With DFT-PBEsol, we obtain for ordered ZnSe0.25Te0.75 in Cmmm (remark: without LO-TO splitting) a highest optical phonon frequency at Γ of 160 cm-1.

With optB88-vdW, we obtain for 1T-SiTe2 in P-3m1 (under uniaxial strain of -2% in the [11-20] direction) (remark: without LO-TO splitting) a highest optical phonon frequency at Γ of 286 cm-1.

With DFT-HSE06, we obtain for CaAgO2 in P4/mmm (on the lattice of SrAgO2) (remark: without LO-TO splitting) a highest optical phonon frequency at Γ of 566 cm-1.

With SevenNet-l3i5 (machine-learned potential), we obtain for Fe2RuAl3 in P4/mmm (remark: without LO-TO splitting) a highest optical phonon frequency at Γ of 349 cm-1.

Calculations on Nb2Mo3 in R-3m (at 6 GPa) with PET-OMAD-S (machine-learned potential) (remark: without LO-TO splitting) yield a highest optical phonon frequency at Γ of 248 cm-1.

Calculations on TaPd5 in Cmmm with DFT-PBEsol (remark: without LO-TO splitting) yield a highest optical phonon frequency at Γ of 220 cm-1.

With DFT-HSE06, we obtain for Pb2ZrTiO6 in Cm (under biaxial strain of -4.5% in the (010) plane, other dimensions fixed) (remark: without LO-TO splitting) a highest optical phonon frequency at Γ of 860 cm-1.

Calculations on Ni2CuAl3 in P-3m1 with DFT-r2SCAN (remark: without LO-TO splitting) yield a highest optical phonon frequency at Γ of 345 cm-1.

Calculations on Lu3HfPd4 in Cm (under uniaxial strain of -0.8% in the [001] direction) with PET-OMat-S (machine-learned potential) (remark: without LO-TO splitting) yield a highest optical phonon frequency at Γ of 156 cm-1.

With BEEF-vdW, we obtain for CdSn2As2 in R-3m (remark: without LO-TO splitting) a highest optical phonon frequency at Γ of 167 cm-1.

Calculations on Sc3FeO in Pm-3m ((111) plane strained biaxially by -1%) with DFT-r2SCAN (remark: without LO-TO splitting) yield a highest optical phonon frequency at Γ of 471 cm-1.

With DFT-HSE06, we obtain for Ta2PtPd in Cmmm (remark: without LO-TO splitting) a highest optical phonon frequency at Γ of 210 cm-1.

With DFT-PBEsol, we obtain for CsRbH2S2 in Pm (remark: doubtful: the differences between the cells may be largely numerical noise or rounding; without LO-TO splitting) a highest optical phonon frequency at Γ of 2568 cm-1.

Calculations on ordered MgSe0.5Te0.5 in R-3m (pressure: 2 GPa) with DFT-PBEsol (remark: without LO-TO splitting) yield a highest optical phonon frequency at Γ of 313 cm-1.

With DFT-HSE06, we obtain for Mg2Zn2S3Te in Cmmm (remark: without LO-TO splitting) a highest optical phonon frequency at Γ of 293 cm-1.

Calculations on AgSn4 in Ccce with DFT-PBEsol (remark: without LO-TO splitting) yield a highest optical phonon frequency at Γ of 149 cm-1.